Computed values

With TASK on r2SCAN geometries, we obtain for α-Ga2O3 (R-3c) with Al/(Al+Ga) = 6.25% (2.6×10²¹ cm⁻³) (periodic array of neutral dopants, at the undoped r2SCAN lattice, no spin-orbit coupling) (remark: not checked against measurements) a conduction electron group velocity as a fraction of the undoped band's at the filling level for one electron per dopant atom, corrected for folding by the dopant superlattice of 0.99, an unfolded conduction band (CB) weight at the Fermi level for an electron density equal to the dopant density of 98 %, an Al character of the conduction band at the Fermi level corresponding to one electron per dopant of 0.6 % and a host CB weight on the substitution site before doping (at E_F for one electron per dopant) of 3.3 %. With transition-state theory on rev-vdW-DF2//r2SCAN+rVV10, we obtain for the etch step (*O)3SiF + HF(g) → (*O)2SiF2 + *OH (HF breaking the Si-O back bond) on low-cristobalite SiO2(101) with 4.9 NH2 per square nanometre (1.63 nm² cell) (remark: r2SCAN+rVV10 missed its lab check on barriers; the surface is metastable, as it has a lower form) a log₁₀ of the barrier-crossing rate (s⁻¹ per free site) from the gas phase at 250 °C and 1 Torr of -4.4, a log₁₀ of the barrier-crossing rate (s⁻¹ per free site) from the gas phase at 600 °C and 1 Torr of -1.6, a log10 of the forward rate constant (s⁻¹) at 25 °C, starting from the adsorbed reactant of -9.6, a log10 of the forward rate constant (s⁻¹) at 250 °C, starting from the adsorbed reactant of -0.2 and a log10 of the forward rate constant (s⁻¹) at 600 °C, starting from the adsorbed reactant of 4.8. With r²SCAN, we obtain for an added Zn atom in HfN (Fm-3m) (having taken the site of one N, which it pushed off) a q_Bader(Zn) of -1.11 e, a local magnetic moment on Zn of 0 μB, a V_rel of 22.8 Å3, a d_min(Zn-N) of 1.85 Å and a d_min(Zn-Hf) of 2.39 Å. With r2SCAN+rVV10, we obtain for one H guest atom on free-standing monolayer 1H-WSe2 with a top-and-bottom pair of V_Se (closest possible) (remark: barely checked against measurements) an adsorption energy at the most favorable site (isolated-atom reference, positive if exothermic) of 2.53 eV and a formation energy at the deepest site with ½ H2 as reference of -0.20 eV. With LDA on r2SCAN+rVV10 geometries, we obtain for a self-supporting (101)-cut sheet of tetragonal anatase (I41/amd) TiO2 made up of 6 layers of cations (2×1 cell, bare, doped with 1 Ge for Ti per 39 Å² cell, dopants in the outermost cation layer) (remark: the same calculation in r2SCAN+rVV10 missed its lab check) a Ge segregation energy relative to the film centre, negative when favourable of 0.079 eV per Ge. Calculations on a Hf–La defect pair (Hf_Al–La_Al) in sapphire (aluminum(III) oxide) (charge +2, spin 1/2, about C1 symmetry, nucleus: Hf with 6 O at 1.99 to 2.08 Å, part of the defect, 5.39 Å from the atom with the most spin) with PBEsol on HSE06 geometries yield a ∫(ρ↑ − ρ↓) dV over the atom's Voronoi cell of 0.000 electrons. With ωB97M-V/SMD//B3LYP-D4, we obtain for the third intermediate in the aqueous cleavage of the Si-N bond of Si(NH2)F2-N(SiH3)2 (a cluster model of silicon nitride) by OH⁻ with N(CH3)4⁺ (3 further explicit waters, etchant at 1 mol/L, its parts already together, associative path; at this point: adduct) a WBI of the Si–N bond to the leaving group of 0.38, an IAO atomic charge at the Si centre of 1.86 e and an IAO atomic charge on the departing N atom of -1.13 e. With HSE06//r2SCAN+rVV10, we obtain for the reaction HF(g) → HF(surface, split or whole) on bare SrO-terminated tetragonal SrTiO3(001) after adsorption of 7.4 HF per nm² (1.21 nm² cell) (remark: not checked against measurements; a rebuilt layer, which a real surface needn't reach) an integral reaction energy at this coverage, averaged from zero coverage of -1.71 eV and a mean energy change of the reaction on going from 5.0 nm⁻² to this coverage of -1.42 eV. With r2SCAN on HSE06 geometries, we obtain for a C–Y defect pair (C_O–Y_Hf) in hafnium zirconate (HfZrO4) (Pc, monoclinic) (polar orthorhombic phase, Hf and Zr in alternate (001) planes, charge 0, spin 1/2, on the O site with 2 Hf and 2 Zr at a mean 2.19 Å, about C1 symmetry, nucleus: Y with 7 O at 2.16 to 3.02 Å and 1 C at 2.61 Å, part of the defect, 2.61 Å from the atom with the most spin) (remark: this charge is never the stable one; the isotropic part lacks core polarization) an A_iso(⁸⁹Y) of -10.0 MHz and an anisotropic ⁸⁹Y hyperfine parameter b (A∥ = a + 2b) of -2.90 MHz. With r²SCAN, we obtain for an In atom (bonded to 5 O; 3.86 Å from the defect) at an O vacancy (charge +2; the missing O was bonded to 2 Ga and 1 Zn; nearest metals Zn at 2.2 Å, In at 2.5 Å, Ga at 2.7 Å, Ga at 3.0 Å and Zn at 3.2 Å) in amorphous In-Ga-Zn-O (In:Ga:Zn = 2:3:1) (remark: such values missed their lab check, which had only other elements; a learned potential made the glass) a ¹¹⁵In quadrupolar coupling constant C_Q of 354 MHz and an electric-field-gradient (EFG) asymmetry η of 0.80. Calculations on a Mg–Mn defect pair (Mg_Ga–Mn_Ga) in wurtzite gallium mononitride (charge +1, spin 1, about Cs symmetry, nucleus: N with 1 Mn at 1.76 Å, 2 Ga at 2.02 Å and 1 Mg at 2.14 Å, 1.76 Å from the atom with the most spin) with HSE yield a ¹⁴N A-tensor eigenvalue of smallest magnitude of -0.46 MHz, a ¹⁴N principal hyperfine coupling constant (middle by magnitude) of -0.85 MHz, a largest-magnitude principal value of the ¹⁴N hyperfine tensor of -8.26 MHz and a core-polarization contribution to the ¹⁴N isotropic hyperfine coupling constant of 1.76 MHz. Calculations on a Li–Ti defect pair (Li_Ga–Ti_Ga) in beta-gallium sesquioxide (C2/m, monoclinic) (charge +2, spin 3/2, on the Ga site with 4 O at a mean 1.84 Å and the Ga site with 6 O at a mean 2.00 Å, about Cs symmetry, nucleus: Li with 4 O at 1.84 to 1.93 Å, part of the defect, 1.93 Å from the atom with the most spin) with PBEsol on HSE06 geometries (remark: the ground state is unsure) yield a ⁷Li isotropic hyperfine coupling constant of -2.70 MHz, a ⁷Li dipolar hyperfine coupling T (A∥ = a_iso + 2T) of -0.62 MHz, a ⁷Li quadrupolar coupling constant C_Q of 0.06 MHz and a ∫(ρ↑ − ρ↓) dV over the atom's Voronoi cell of -0.007 electrons.